the aqueous conversion of [Hf(C2H3O2)2(OH)3(H2O)]⁻ (pentagonal bipyramidal, singlet, ligand bound by 3 carboxyl O) to [Hf(C2H3O2)2(OH)3]⁻ (pentagonal bipyramidal, singlet, ligand bound by 4 carboxyl O) (balanced by liquid water; ligand, in any protonation state: acetate) was studied in LC-ωPBE-D3(BJ)/SMD//B3LYP-D4 with no outer waters (remark: not checked against measurements), where its standard free energy change ΔG° at 25 °C equals -12.1 kJ/mol.

the aqueous conversion of [Ru(NH3)2(H2O)4]⁴⁺ (octahedral, triplet) to [Ru(NH3)2(H2O)5]⁴⁺ (capped trigonal prismatic, singlet) (reaction balanced with liquid water) was studied in r²SCAN-D4/SMD//B3LYP-D4 with no outer waters (remark: not checked against measurements), where its standard free energy change ΔG° at 25 °C equals 55.4 kJ/mol.

the aqueous conversion of [Ru(C6H18N4)(H2O)2]³⁺ (octahedral, doublet, ligand bound by 4 amine N) to [Ru(C6H19N4)(OH)(H2O)2]³⁺ (octahedral, doublet, ligand bound by 3 amine N, protonated at amine N) (balanced by liquid water; ligand, in any protonation state: triethylenetetramine) was studied in LC-ωPBE-D3(BJ)/SMD//B3LYP-D4 with no outer waters (remark: not checked against measurements), where its standard free energy change ΔG° at 25 °C equals 27.1 kJ/mol.

Within LC-ωPBE-D3(BJ)/SMD//B3LYP-D4 with no outer waters, the aqueous conversion of [WO2(C2H3O2)2(OH)(H2O)]⁻ (distorted octahedral, singlet, ligand bound by 2 carboxyl O) to [WO3(C2H3O2)(C2H4O2)]⁻ (octahedral, singlet, ligand bound by 3 carboxyl O, protonated at carboxyl O) (balanced by liquid water; ligand, in any protonation state: acetate) (remark: not checked against measurements) is found to have a standard free energy change ΔG° at 25 °C of -3.2 kJ/mol.

the aqueous conversion of [Ti(C2H3O2)(H2O)5]²⁺ (pentagonal bipyramidal, doublet, ligand bound by 2 carboxyl O) to [Ti(C2H3O2)(H2O)6]²⁺ (square antiprismatic, doublet, ligand bound by 2 carboxyl O) (balanced by liquid water; ligand, in any protonation state: acetate) was studied in r²SCAN-D4/SMD//B3LYP-D4 with no outer waters (remark: not checked against measurements), where its standard free energy change ΔG° at 25 °C equals 21.9 kJ/mol.

the aqueous conversion of [Y(C3H3O4)(H2O)7]²⁺ (square antiprismatic, singlet, ligand bound by 1 carboxyl O, protonated at carboxyl O) to [Y(C3H3O4)(H2O)8]²⁺ (tricapped trigonal prismatic, singlet, ligand bound by 1 carboxyl O, protonated at carboxyl O) (balanced by liquid water; ligand, in any protonation state: malonate) was studied in PBE0-D3(BJ)/SMD//B3LYP-D4 with no outer waters (remark: not checked against measurements), where its standard free energy change ΔG° at 25 °C equals 25.9 kJ/mol.

the aqueous conversion of [Ba(NO3)(OH)(H2O)7] (roughly tricapped trigonal prismatic, singlet, ligand bound by 1 O) to [Ba(NO3)(OH)(H2O)6] (dodecahedral, singlet, ligand bound by 1 O) (balanced by liquid water; ligand, in any protonation state: nitrate) was studied in r²SCAN-D4/SMD//B3LYP-D4 with no outer waters (remark: not checked against measurements), where its standard free energy change ΔG° at 25 °C equals 2.1 kJ/mol.

the aqueous conversion of [Hf(C4H6NO4)(OH)3(H2O)2] (distorted octahedral, singlet, ligand bound by 1 carboxyl O, protonated at amine N) to [Hf(C4H6NO4)(OH)3(H2O)] (octahedral, singlet, ligand bound by 2 carboxyl O, protonated at amine N) (balanced by liquid water; ligand, in any protonation state: L-aspartate) was studied in r²SCAN-D4/SMD//B3LYP-D4 with no outer waters (remark: not checked against measurements), where its standard free energy change ΔG° at 25 °C equals 12.8 kJ/mol.

Within LC-ωPBE-D3(BJ)/SMD//B3LYP-D4 with no outer waters, the aqueous conversion of [Mn(CH2N5)2(H2O)4] (octahedral, sextet, ligand bound by 2 ring N) to [Mn(CH2N5)2(H2O)3] (trigonal bipyramidal, sextet, ligand bound by 2 ring N) (balanced by liquid water; ligand, in any protonation state: 5-aminotetrazolate) (remark: not checked against measurements) is found to have a standard free energy change ΔG° at 25 °C of 13.2 kJ/mol.

the aqueous conversion of [VO(C2O4)(H2O)3] (distorted octahedral, doublet, ligand bound by 2 carboxyl O) to [VO(C2O4)(H2O)2] (square pyramidal, doublet, ligand bound by 2 carboxyl O) (balanced by liquid water; ligand, in any protonation state: oxalate) was studied in PBE0-D3(BJ)/SMD//B3LYP-D4 with no outer waters (remark: not checked against measurements), where its standard free energy change ΔG° at 25 °C equals -3.2 kJ/mol.

the aqueous conversion of [Co(C5H7O2)(H2O)4]²⁺ (octahedral, singlet, ligand bound by 2 carbonyl O) to [Co(C5H7O2)(H2O)4]²⁺ (octahedral, quintet, ligand bound by 2 carbonyl O) (ligand, in any protonation state: acetylacetonate) was studied in ωB97M-V/SMD//B3LYP-D4 with 12 explicit outer waters and a learned potential's vibrations (remark: not checked against measurements; unsure by about 10 kJ/mol), where its standard free energy change ΔG° at 25 °C equals 17.0 kJ/mol.

the aqueous conversion of [Cu(C6H4O2)2]³⁻ (roughly seesaw, singlet, ligand bound by 4 phenolic O) to [Cu(C6H4O2)2]³⁻ (T-shaped, singlet, ligand bound by 3 phenolic O) (ligand, in any protonation state: catecholate) was studied in r²SCAN-D4/SMD//B3LYP-D4 with no outer waters (remark: not checked against measurements), where its standard free energy change ΔG° at 25 °C equals 0.0 kJ/mol.

Within PBE0-D3(BJ)/SMD//B3LYP-D4 with no outer waters, the aqueous conversion of [Sn(C2H4NO2)2(OH)2] (distorted octahedral, singlet, ligand bound by 2 amine N and 2 carboxyl O) to [Sn(C2H4NO2)(C2H5NO2)(OH)3] (octahedral, singlet, ligand bound by 1 amine N and 2 carboxyl O, protonated at amine N) (balanced by liquid water; ligand, in any protonation state: glycinate) (remark: not checked against measurements) is found to have a standard free energy change ΔG° at 25 °C of 26.9 kJ/mol.

the aqueous conversion of [Sn(SO4)2]²⁻ (distorted pyramidal, with the ion at the apex, singlet, ligand bound by 4 sulfuryl O) to [Sn(SO4)2(H2O)]²⁻ (seesaw, singlet, ligand bound by 3 sulfuryl O) (balanced by liquid water; ligand, in any protonation state: sulfate) was studied in LC-ωPBE-D3(BJ)/SMD//B3LYP-D4 with no outer waters (remark: not checked against measurements), where its standard free energy change ΔG° at 25 °C equals 3.1 kJ/mol.

Within LC-ωPBE-D3(BJ)/SMD//B3LYP-D4 with no outer waters, the aqueous conversion of [Bi(C2H5O7P2)(H2O)4] (roughly pentagonal bipyramidal, singlet, ligand bound by 1 alcohol O and 2 phosphoryl O, protonated at phosphoryl O ×2) to [Bi(C2H5O7P2)(H2O)3] (square pyramidal, singlet, ligand bound by 2 phosphoryl O, protonated at alcohol O and phosphoryl O) (balanced by liquid water; ligand, in any protonation state: 1-hydroxyethane-1,1-diphosphonate) (remark: not checked against measurements) is found to have a standard free energy change ΔG° at 25 °C of 3.1 kJ/mol.

the aqueous conversion of [VF(OH)3(H2O)]⁻ (trigonal bipyramidal, triplet) to [VF(OH)3]⁻ (tetrahedral, triplet) (reaction balanced with liquid water) was studied in ωB97M-V/SMD//B3LYP-D4 with no outer waters (remark: not checked against measurements), where its standard free energy change ΔG° at 25 °C equals 17.3 kJ/mol.